Computed values

Y2C2Te [Pnma], (010) surface
functional: r2SCAN+rVV10
surface energy: 1.06 J/m²

Cr3Nb9S16 [C2/m], (001) surface
functional: r²SCAN
surface energy: 0.76 J/m²

lithium vanadium oxide (Li₂V₄O₁₁) [C2/m, no. 12], (001) surface plane
functional: r2SCAN+U+rVV10
remark: perhaps lowered by a distortion
surface energy: 0.48 J/m²

YCaLi₃SiN₄ [C2/m, no. 12], (111) surface plane
functional: r²SCAN
surface energy: 1.16 J/m²

SnBeAsP [Cc, no. 9], (111̄) surface plane
functional: r²SCAN
remark: may be polar
surface energy: 1.03 J/m²

Mo₄W₂LiNa₃Se₈ [P1̄, no. 2], (111) surface plane
functional: r²SCAN
surface energy: 0.46 J/m²

CaMgS2 [R-3m], (10-14) surface
functional: r2SCAN+rVV10
surface energy: 0.60 J/m²

Sc₆GeS₃ [P2₁/m, no. 11], (201̄) surface plane
functional: r2SCAN+rVV10
surface energy: 1.14 J/m²

spinel cadmium gallate [Fd3̄m, no. 227], (210) surface plane
functional: r²SCAN
remark: may be polar
surface energy: 1.44 J/m²

YLaI₂Cl₄ [Amm2, no. 38], (104) surface plane
functional: r²SCAN
surface energy: 0.08 J/m²

cadmium beryllium palladium sulfide (Cd₁₆Be₃PdS₂₀) [I4̄, no. 82], (111) surface plane
functional: r²SCAN
remark: may be polar
surface energy: 0.58 J/m²

hafnium osmium aluminum antimonide (Hf₂Os₄AlSb) [P4/mmm, no. 123], (001) surface plane
functional: r²SCAN
surface energy: 2.71 J/m²

magnesium niobium oxide (MgNbO₃) [R3c, no. 161], (011̄2) surface plane
functional: r²SCAN
surface energy: 1.30 J/m²

calcium lanthanum oxide (Ca₃LaO₄) [Pm3̄m, no. 221], (310) surface plane
functional: r²SCAN
surface energy: 0.82 J/m²

Cu2O [Cccm], (170) surface
functional: r2SCAN+U+rVV10
remark: may be polar
surface energy: 1.08 J/m²

Rh5Bi8 [C2/m], (20-1) surface
functional: r2SCAN+rVV10
surface energy: 0.72 J/m²